Computed values

1. Pd₅PtCu₄ (P2/m): HSE calculated VBM–CBM gap 0.00 eV
2. Y₄RuCu₃ (110) (P4/mmm), film thickness 12.0 Å: r²SCAN calculated VBM–CBM gap 0.00 eV